Task: estimate the r2SCAN on HSE06 geometries result for B on C's site next to B on C's site in 4H-SiC (P63mc) (4H polytype, charge +1, spin 1/2, on the quasi-cubic site of C and the quasi-cubic site of C, about C1 symmetry, nucleus: C with 4 Si at 1.84 to 1.91 Å, 3.12 Å from the atom with the most spin) (remark: probably depends on the cell's size; in a test radical the isotropic part was over 25% off the all-electron value).
Answer: carbon-13 contact hyperfine coupling 7.78 MHz and ¹³C anisotropic hyperfine parameter b (A∥ = a + 2b) 5.32 MHz